First-principles data

According to MACE-MPA-0+D3(BJ) (machine-learned potential), a sheet of YI3 in R-3 (1 layer) has a cleaving energy of 0.2 J/m2.
At the PET-MAD-S 1.6+D3(BJ) (machine-learned potential) level, an atomically thin sheet of 16H polytype of CdI2 in No. 186 (3 layers) shows a cleaving energy of 0.2 J/m2.